Crystal  Case  Functional  Remark  Hf 4f7/2 CLS relative to the substrate component [eV]  Initial-state component of the Hf 4f7/2 binding energy shift with respect to the substrate line [eV]  Final-state term of ΔEB(Hf 4f7/2) relative to the substrate peak [eV]
surface-hydroxylated m-HfO2(001) (7.6 OH_br/nm²)  surface Hf atom (bonded to 6 O; 1.5 Å below the adsorbate-free surface's top heavy atom) beside reacted Zr(NMe2)4 (turned into C8H26N4Zr (with H2 from the slab, on O)), adsorption density 0.95 nm⁻²  r²SCAN ΔSCF on r²SCAN+rVV10 geometries  its lab check passed, but had no case like this; other products may be lower; less sure for a transition metal in a compound  -0.33  -0.43  0.10